Q: What does r²SCAN+rVV10 give for La4ThAu2Bi (space group I4/mcm, tetragonal)?
A: The modulus of rigidity (G) is 17 GPa and the Young's modulus (Y) is 46 GPa.